Simulation summary

Compound; Space group; Case; Functional; Remark; Result; measured
cubic perovskite BaFeO3; -; +2.4% biaxial strain in the (111) plane, other dimensions held; PET-OMat-S (machine-learned potential); -; wavenumber of the lowest-lying optical phonon at the Brillouin zone centre (negative if imaginary) 143.4 cm^-1; -
La2Au3Ag; Pmm2; -; GGA-PBEsol; -; "longitudinal sound velocity v_l (polycrystalline) 2.982 km/s; transverse sound velocity v_t of the polycrystalline aggregate 1.244 km/s; Θ_D (elastic) 146.5 K"; -
ZrNb2Mo3; P4/mmm, No. 123; on the lattice of TiNb2Mo3; GGA-PBEsol; -; ρλ product along [001] 6.685 10⁻¹⁶ Ω m²; -
Cu3AsTe2Se2; C2, No. 5; -; r²SCAN; -; wavenumber of the lowest-lying optical phonon at the Brillouin zone centre (negative if imaginary) 59.10 cm^-1; -
Mg2Al; P63/mmc, No. 194; -; r²SCAN; -; resistivity ρ at 300 K 7 μΩ·cm; -
ZrPdNiGa; F-43m; on the lattice of ZrPdNiSn; HSEsol; -; total magnetic moment per atom 0.1 μB/atom; -
CaAuAs; P63mc, No. 186; -; PET-MAD-S 1.6 (machine-learned potential); doubtful; cell volume per atom 22 Å³ per atom; -
BaO; F-43m, No. 216; -; GW (G₀W₀@HSE06); -; calculated band gap 3.9 eV; BaO (Fm-3m): band gap 4.2 eV (single crystal)
LiYPtSi; F-43m; -; HSE; without LO-TO splitting; maximum zone-center phonon frequency (no LO-TO splitting) 350 cm^-1; -
Mg2STe; P3m1; -3% uniaxial strain along [0001]; GGA-PBEsol; -; calculated E_g^dir 1.587 eV; -
SnSi5; C2/m, No. 12; -; MACE-MPA-0 (machine-learned potential); -; cell volume per atom 23 Å³ per atom; -
Zr5Ag; P4/mmm, No. 123; -; r²SCAN; -; resistivity ρ at 300 K 73 μΩ·cm; -